Calculated properties

gas-phase reaction GeMe3(O2CH) → GeMe3 + O2CH / PBE0-D3(BJ) (remark: not checked against measurements) / enthalpy of bond dissociation at 298 K: 418.1 kJ/mol / ΔS_rxn at 298 K and 1 bar: 175 J/(mol K)
clean ruthenium (0001) surface, reaction Ru(EtCp)2 → C14H17Ru* + H* (by C-H scission; Ru(EtCp)2 = bis(ethylcyclopentadienyl)ruthenium) at a full inhibitor layer of methanesulfonic acid (bound by MeSO3H → CH3SO3* + ½ H2; 5.7 per nm²), less one molecule per cell,, lateral cell area 1.57 nm², under 10 Pa of gas / transition-state theory on optB88-vdW//r2SCAN+rVV10 (remark: not checked against measurements; assumes that the H is carried off; with estimated vibrations) / base-10 logarithm of the per-site net rate in s⁻¹ at 150 °C, assuming no competing reactions: -7.5 / base-10 logarithm of the per-site net rate in s⁻¹ at 250 °C, assuming no competing reactions: -6.3 / base-10 logarithm of the per-site net rate in s⁻¹ at 350 °C, assuming no competing reactions: -5.5